Simulation summary

| crystal | symmetry | method | CIELAB lightness | a* coordinate in CIELAB color space | b* value | chroma (C*_ab) |
|---|---|---|---|---|---|---|
| LaMg2Au4In | R-3m, No. 166 | r²SCAN | 84 | -2 | -1 | 2 |